Computed values

[r2SCAN] Ba₄AuSn₁₁O₁₆ (011̄) surface (P1): surface energy = 0.37 J/m2
[r2SCAN] Hf₂Ta₂C₃ (201) surface (C2/m): surface energy = 2.59 J/m2
[r2SCAN+rVV10] Mg₂VRh₅B₂ (310) surface (P4/mbm): surface energy = 2.45 J/m2
[r2SCAN+U] CaScTi(PO4)3 (R3c): shear modulus G = 56 GPa, elastic modulus = 147 GPa
[r2SCAN] Ba₃Ca₃Mo₂N₈ (P2₁2₁2₁): elongation of the equilibrium crystal shape = 1.03, ECS flatness = 1.22, Wulff area fraction of the main facet family = 51 %, average surface energy γ_avg of the Wulff particle = 0.77 J/m2, energy of formation for a particle 5 nanometres in size = -1.036 eV atom⁻¹, Wadell sphericity of the Wulff polyhedron = 0.86
[the study of adsorption in HSE06 (starting from r2SCAN's structures)] Hf₃Ge₂ (211) surface (P4/mbm): CO adsorption energy (HSE06) = -2.476 eV
[r2SCAN] perovskite CdSnO₃: heat of formation = -1.64 eV atom⁻¹
[r2SCAN] BaGa(BO₃)F₂ (P6₃/m): density ρ = 5.08 g/cm^3, ΔE vs. competing phases = -17 meV per atom, cohesion energy = 5.72 eV atom⁻¹
[r2SCAN+rVV10] TeSeO₄ (Cc): density ρ = 4.96 g/cm^3, ΔE vs. competing phases = -5 meV per atom, cohesion energy = 3.72 eV atom⁻¹ [experiment: density 4.927 g/cm³ (X-ray diffraction)]
[r2SCAN] Zn₃₂Ta₁₅NbO₇₂ (P3): density ρ = 7.66 g/cm^3, ΔE vs. competing phases = 31 meV per atom, cohesion energy = 5.44 eV atom⁻¹
[r2SCAN+rVV10] Mg₅Pd₃ (I4/mcm): computed VBM–CBM gap = 0.00 eV
[r2SCAN] Ni₂Al₃ (I4/mmm): density ρ = 5.28 g/cm^3, cohesion energy = 4.55 eV atom⁻¹, DOS at E_F = 0.236 per eV per atom [experiment: Ni2Al3 (P-3m1): density 4.9 g/cm³]
[r2SCAN+rVV10] Ag₂BeGeTe₄ (I4̄): shear modulus G = 19 GPa, elastic modulus = 51 GPa
[r2SCAN] Pd₄Cu₃ (201) surface (C2/m): E_vac − E_F = 4.95 eV
[r2SCAN] LaMoGe₃ (213̄0) surface (P6₃/mmc): E_vac − E_F = 4.15 eV
[r2SCAN+rVV10] Ag₂₄IrP₇Te₃₂ (P1): B_0 = 35 GPa